Computed values

## fluorinated m-HfO2(-111) slab with 18.3 F atoms per nm² of surface, surface Hf atom (bonded to 5 F and 2 O, and to Cl of the adsorbate; 1.0 Å below the adsorbate-free surface's top heavy atom) beside intact adsorbed TaCl5, areal coverage of 0.76 per square nanometer
PBEsol ΔSCF on r2SCAN+rVV10 geometries results
remark: its lab check passed, but had no case like this; the surface is metastable, as it has a lower form; partly dissociated, with a bond stretched by over 18%; a bond of the surface opens; less sure, as electrons probably drifted into a level that the hole pulls down; less sure for a transition metal in a compound
core-level Hf 4f7/2 binding-energy shift (relative to the substrate's own line): 1.80 eV